Sr2BiF2 (I4/mmm) by SevenNet-0 (machine-learned potential) → volume 24.4 A^3/atom
Ba4P2O (Cmce), (001) biaxial strain, ε = -0.5% by optB88-vdW → volume 31.9 A^3/atom
In6NP4As (R3), (0001) biaxial strain, ε = +1% by r²SCAN+rVV10 → volume 24.1 A^3/atom
Cu5Au3 (Cmmm), P = 3 GPa by GGA-PBEsol → volume 13.3 A^3/atom
SnGeSi6 (Pmm2), P = 2 GPa by HSE → volume 21.5 A^3/atom
WPt2 (Immm), at 12 GPa by AM05 → volume 14.4 A^3/atom
PdTiP (P-62m) by r²SCAN+rVV10 → volume 14.2 A^3/atom
TaMo2W3 (P4/mmm) by MACE-MPA-0 (machine-learned potential) → volume 16.2 A^3/atom